Calculated properties

Within PBEsol, substitutional indium on the germanium site ($\mathrm{In_{Ge}}$) in GeSi$_{12}$C in R3m, rhombohedral (site fraction 1/4) is found to have a density of states N(E) averaged over approximately E$_{F}$ ± 0.4 eV of 0.099 states/eV per atom. Within HSE06, a neutral iridium-site vacancy ($\mathrm{V_{Ir}}$) in SrIr$_{4}$Zn$_{8}$ in C2/m, monoclinic (26-atom supercell, elemental reference states) (remark: doubtful: it includes the strain energy of another functional's geometry) is found to have a ΔE$_{f}$ of 1.56 eV. A (100) slab of Fr$_{2}$MgF$_{4}$ in I4/mmm, tetragonal (8.4 Å thick film) was studied in PET-MAD-S 1.6 (machine-learned potential), where its surface energy equals 0.33 J/m². Within vdW-DF-cx, H$_{4}$Mn$_{2}$P$_{2}$SO$_{9}$ in P1, triclinic (dopants far apart) (remark: not the ground state) is found to have a net spin magnetisation per cell of 16 μ_B and a maximum site-projected spin moment of 3.623 μ_B.